{"formula": "Ba2Sc2O5", "sg": "C2/m", "case": "on the lattice of Ba2In2O5", "xc": "DFT-r2SCAN", "calculated bandgap energy [eV]": 4.11}
{"formula": "Bi4S3SeTe2", "sg": "R3m", "xc": "HSE06+D3(BJ)", "calculated bandgap energy [eV]": 0.57}